Computed values

Q: What does HSE06 give for Bi on the In site in Al1 In1 P2 [P-4m2]?
A: The shortest Bi–P separation, defect charge +2 is 2.58 Å, the Bi off-site displacement, q = +2 is 0.01 Å, the shortest Bi–P separation, defect charge +1 is 2.65 Å, the Bi off-site displacement, q = +1 is 0.01 Å, the shortest Bi–P separation, defect charge 0 is 2.72 Å and the Bi off-site displacement, q = 0 is 0.01 Å.